First-principles data

r²SCAN+rVV10 predicts that AlCl2F [Immm] has a m$_h$* along b of 0.85 mₑ, a hole effective mass along the a axis of 3.7 mₑ and an effective mass of holes in the c direction of 11 mₑ.
r²SCAN predicts that Rh$_2$Sb [Pnma, #62] has an absorption cross section per unit volume of a small sphere in water from 400 to 700 nm of 15 μm²/μm³ and an absorption cross section per unit volume of a small sphere in water from 700 to 1350 nm of 4.0 μm²/μm³.
r²SCAN predicts that AgZnAl$_2$ [R$\bar{3}$m, #166] has a ⟨q$_{Bader}$⟩(Ag) of -0.84 e, a ⟨q$_{Bader}$⟩(Zn) of -0.66 e and a ⟨q$_{Bader}$⟩(Al) of 0.75 e.
r²SCAN predicts that TiPd$_8$Zn$_2$ [C2/m, #12] has a V$_{zz}$(Ti) of 0.69 ×10²¹ V/m², a η$_Q$(Ti) of 0.59, a Ti quadrupolar coupling constant C$_Q$ (absolute value) of 4.11 MHz, a maximum titanium nuclear quadrupole resonance (NQR) frequency of 0.849 MHz, a V$_{zz}$(Zn) of -1.90 ×10²¹ V/m² and a η$_Q$(Zn) of 0.36.
r²SCAN gives C$_{14}$H$_{18}$Cl$_2$N$_6$O$_6$Pd [P$\bar{1}$, #2] a r2SCAN E$_g$ w/o SOC of 2.16 eV.
r²SCAN gives Be$_4$WO$_7$ [F$\bar{4}$3m, #216] an E(VB) − E(VB−1) of 0.00 eV.
r²SCAN gives MgHfRhIn [P4mm, #99] an elastic constant C$_{11}$ of 160 GPa, an elastic constant C$_{12}$ of 56.1 GPa, an elastic constant C$_{13}$ of 68.6 GPa, an elastic constant C$_{33}$ of 94.8 GPa, an elastic constant C$_{44}$ of 61.1 GPa and an elastic constant C$_{66}$ of 61.7 GPa.
r²SCAN predicts that TiPd5 [Cmmm] has a ħω_p of 4.05 eV, an RMS Fermi velocity of 4.50 ×10⁵ m/s, a ρ·λ of 15.1 ×10⁻¹⁶ Ω m², a minimum plasma frequency of 3.69 eV, an ω$_p$,max of 4.26 eV and a resistivity–mean free path product along the best axis of 14.0 ×10⁻¹⁶ Ω m².